DFT results

[DFT (r2SCAN)] Ba2AmOsO6 (space group Fm-3m): interband ε_2 at 3 eV = 0.64, interband ε_2 at 5 eV = 2.3
[DFT (r2SCAN)] YMnSiN (space group P4/nmm): product of resistivity and electron mean free path along the least favourable axis = 49.4 ×10⁻¹⁶ Ω m²